Simulation summary

In2Si2O7 in C2/m by r2SCAN => shear modulus (Hill average) 69.46 GPa, Young's modulus (Hill average) 183.6 GPa, Poisson's ratio (Hill average) 0.322, longitudinal speed of sound in a polycrystal 7.274 km/s, transverse speed of sound in a polycrystal 3.731 km/s, elastic Debye temperature 542.9 K